Calculated properties

formula; symmetry; case; functional; remark; E_surf [J/m^2]
rock-salt ScN; Fm3̄m; (100)-oriented surface; DFT (r2SCAN); -; 1.4
NiFe₃Si; P2₁3; (100)-oriented surface; DFT (r2SCAN); -; 2.4
Ta₄Ba₃O₁₂; Im3̄m; (211)-oriented surface; DFT (r2SCAN); -; 1.4
Li₂InHP₂O₈; P2₁; (111)-oriented surface; DFT (r2SCAN); may be polar; 1.0
Zn₄CdSe₄S; Imm2; (100)-oriented surface; DFT (r2SCAN); -; 0.4
Rb₂AsCl₅; P2₁/c; (010)-oriented surface; r2SCAN+rVV10; -; 0.2
Ta₇LuO₁₉; P6̄c2; (101̄0)-oriented surface; DFT (r2SCAN); -; 1.2
Sr₂NO₆H₃; P6̄2m; (112̄1)-oriented surface; r2SCAN+rVV10; may be polar; 0.7
MnFe4; Fmmm; (100) surface; DFT (r2SCAN); -; 2.0
cubic Mg₂Si; -; (111)-oriented surface; DFT (r2SCAN); -; 0.7
Ni₅Ge; Cmme; (110)-oriented surface; DFT (r2SCAN); -; 1.8
Zn₄RuZr; Cmcm; (010)-oriented surface; DFT (r2SCAN); perhaps lowered by a distortion; 1.0